cubic Sc2O3 (Ia-3), N on O's site next to a vacancy of Sc, in its lowest form at each charge
functional: hybrid DFT (HSE06)
remark: the supercell may bias an open shell's anisotropy; not checked against measurements
lowest principal value of the elastic dipole (positive if it expands the crystal) (charge +1, Fermi level at the valence band top): -2.9 eV
middle principal value of the elastic dipole (positive if it expands the crystal) (charge +1, Fermi level at the valence band top): 2.5 eV
highest principal value of the elastic dipole (positive if it expands the crystal) (charge +1, Fermi level at the valence band top): 4.1 eV